DFT results

compound & symmetry & case & measured & theory & remark & result \\
\hline
NiCdSn$_{2}$(10$\bar{1}$0) surface & P$\bar{3}$m1 & 3.7 Å film & - & PBE & doubtful: it includes the strain energy of another functional's geometry & γ$_{surf}$ 0.65 J m⁻² \\
Bi$_{2}$Te$_{2}$Se & R$\bar{3}$m & ultrathin sheet, 2 layers & bulk Bi2Te2Se (R-3m): band gap = 0.3 eV & HSE06@PBE & - & computed direct band gap 0.813 eV \\